Q: What does r2SCAN give for the MoTiSi₂ (1 0 0) surface (space group Pmn2₁, No. 31) (7.9 Å film)?
A: The mean distance to the closest neighbouring atom is 2.432 Å, the slab thickness between the outermost nuclei is 5.945 Å and the shortest nearest-neighbor distance is 2.336 Å.

Task: estimate the PBEsol result for the MoNaO₂ (112̄0) surface (space group R3̄m, No. 166) (7.1 Å film).
Answer: mean distance to the closest neighbouring atom 2.105 Å, slab thickness between the outermost nuclei 6.398 Å and shortest nearest-neighbor distance 1.979 Å